Compound & Space group & Theory & Threshold energy for direct absorption of 1 per micrometer [eV] & Calculated E$_{onset}$ − E$_{g}$ [eV] & Threshold energy for direct absorption of 10 per micrometer [eV] & Direct-transition absorption coefficient α(589 nm) [per μm] & Ideal solar cell efficiency η (thickness L = 0.5 μm, direct absorption) [%] \\
\hline
SnY$_{2}$F$_{8}$ & C2/m & r2SCAN shifted to the HSE06 gap & 6.14 & 0.03 & 6.30 & 0.00 & 0.0 \\
WAmSrNaO$_{6}$ & Cm & r2SCAN shifted to the HSE06 gap & 3.17 & 0.12 & 3.22 & 0.00 & 2.3 \\